Simulation summary

HSE06 hybrid DFT gives aluminum-site magnesium adjacent to aluminum-site titanium in wurtzite aluminum nitride (charge -1, spin 1/2, about Cs symmetry, nucleus: Al with 4 N at 1.84 to 1.90 Å, 3.12 Å from the atom with the most spin, mean of 2 alike) a ²⁷Al CQ of 3.10 MHz, an EFG asymmetry parameter η of 0.84, an integrated spin magnetization in the atom's Voronoi volume of 0.002 electrons, an integrated s spin density inside the atomic PAW sphere of 0.001 electrons and a p-projected spin magnetization within the atom's PAW sphere of 0.001 electrons.
HSE06 hybrid DFT gives aluminum-site germanium adjacent to aluminum-site hafnium in alpha-alumina (charge +1, spin 1/2, about C3 symmetry, nucleus: Al with 6 O at 1.81 to 2.03 Å, 3.77 Å from the atom with the most spin, mean of 3 alike) (remark: this charge is never the stable one) a ²⁷Al CQ of 3.67 MHz, an EFG asymmetry parameter η of 0.87, an integrated spin magnetization in the atom's Voronoi volume of 0.003 electrons, an integrated s spin density inside the atomic PAW sphere of 0.001 electrons, a p-projected spin magnetization within the atom's PAW sphere of 0.001 electrons and a d-projected spin magnetization within the atom's PAW sphere of 0.001 electrons.